Computed values

InPdLi2 in F-43m; HISS; DOS near EF (about ±0.2 eV) 0.306 states/eV per atom; mean Fermi speed 10.99 10⁵ m/s
W2SiGe in P2/m; WC; DOS near EF (about ±0.2 eV) 0.653 states/eV per atom; mean Fermi speed 6.685 10⁵ m/s
LaTi2Ir3 in P4/mmm; DFT (LDA) (remark: doubtful); DOS near EF (about ±0.2 eV) 0.410 states/eV per atom
Ru3Ir in Pmm2, on the lattice of Ru3Ni; BLYP; DOS near EF (about ±0.2 eV) 0.844 states/eV per atom; mean Fermi speed 5.681 10⁵ m/s
Sn3Ge2C in I-4m2, uniaxial [001] strain of +2%, laterally clamped; DFT (r2SCAN); DOS near EF (about ±0.2 eV) 0.116 states/eV per atom; E_strain 3.225 meV/atom; uniaxial stress σ (positive in tension) 2.102 GPa
rock-salt cadmium selenide, biaxial ε∥ = -1%, (001) plane; optB86b-vdW; DOS near EF (about ±0.2 eV) 0.313 states/eV per atom; mean Fermi speed 4.024 10⁵ m/s; E_strain 2.100 meV/atom; average in-plane stress (σxx + σyy)/2 (tensile > 0) -1.362 GPa
PbSrP in P4/nmm; DFT-PBEsol; DOS near EF (about ±0.2 eV) 0.262 states/eV per atom
CdAg6Al in P-6m2; LDA (VWN); DOS near EF (about ±0.2 eV) 0.334 states/eV per atom
Fe2CaSi2N in I4/mmm; DFT-PBEsol; DOS near EF (about ±0.2 eV) 0.422 states/eV per atom; spin polarisation near the Fermi level -15.92 %; largest local spin magnetic moment μ_spin 1.473 μB
EuAgSeF in P4/nmm, +3% uniaxial strain along [110], other dimensions held; DFT-PBEsol; DOS near EF (about ±0.2 eV) 2.710 states/eV per atom; spin polarisation near the Fermi level 98.78 %; largest local spin magnetic moment μ_spin 6.727 μB; E_strain 5.483 meV/atom; uniaxial stress σ (positive in tension) 2.906 GPa
SnMoW6 in Pm-3; DFT (r2SCAN); DOS near EF (about ±0.2 eV) 0.546 states/eV per atom
IrHfGe in P-6m2; vdW-DF-cx; DOS near EF (about ±0.2 eV) 0.649 states/eV per atom; mean Fermi speed 4.372 10⁵ m/s